DFT results

ordered Nb3Te0.5S0.5 (Pm-3), superlattice with a 1 + 1 repeat | PBEsol+DMFT | largest paramagnetic-state d-shell local moment at long times: 0.092 μB | instantaneous d-shell moment (maximum over sites): 1.727 μB | quasiparticle mass renormalization: 1.091
BiNiSbSn (Pm), superlattice with a 1 + 1 repeat | PBEsol+DMFT | largest paramagnetic-state d-shell local moment at long times: 0.130 μB | instantaneous d-shell moment (maximum over sites): 0.986 μB | quasiparticle mass renormalization: 1.284
ordered Mo0.5W0.5Co4Pt (P-4m2), superlattice with a 1 + 1 repeat | PBEsol+DMFT | largest paramagnetic-state d-shell local moment at long times: 0.565 μB | instantaneous d-shell moment (maximum over sites): 1.819 μB | quasiparticle mass renormalization: 1.772
Ni2SnTe2, sheet, bilayer, 180° twist, Te on top of Sn | PBEsol+DMFT | largest paramagnetic-state d-shell local moment at long times: 0.070 μB | instantaneous d-shell moment (maximum over sites): 0.982 μB | quasiparticle mass renormalization: 1.183